Calculated properties

## monoclinic zirconium dioxide, F_O–V_O pair, charge -1, on the O site with 4 Zr at 2.15 to 2.27 Å and the O site with 3 Zr at 2.05 to 2.16 Å, atom: Zr with 5 O at 2.10 to 2.25 Å and 1 F at 2.23 Å, 2.0 Å from the defect
HSE06 ΔSCF on r²SCAN geometries results
remark: such values missed their lab check, which had only other elements
core-level Zr 3d binding-energy shift (relative to the perfect crystal): -3.02 eV

## orthorhombic Hf0.5Zr0.5O2(100) on amorphous SiO2, Zr atom (bonded to 7 O at 2.06 to 2.39 Å and 1 H at 2.15 Å; bonded to the added H; 6.1 Å into the orthorhombic Hf0.5Zr0.5O2 from the interface) at interstitial H (charge -1; 4.1 Å into the orthorhombic Hf0.5Zr0.5O2 from the interface) in a stack
HSE06 ΔSCF results
remark: atoms' shifts narrowly missed their lab check; one small model of the interface; the alloy is an ordered stand-in
core-level Zr 3d binding-energy shift (relative to the mean line inside the orthorhombic Hf0.5Zr0.5O2 without the defect): -0.16 eV

## HfZrO4 (space group Pc), Cu on Hf's site, polar orthorhombic phase, Hf and Zr in alternate (001) planes, charge -3, atom: Zr with 7 O at 2.06 to 2.28 Å, 3.2 Å from the defect
r²SCAN ΔSCF results
remark: such values missed their lab check, which had only other elements
core-level Zr 3d binding-energy shift (relative to the perfect crystal): -0.79 eV
initial-state part of the Zr 3d shift (relative to the perfect crystal): -0.63 eV
final-state (screening) part of the Zr 3d shift (relative to the perfect crystal): -0.16 eV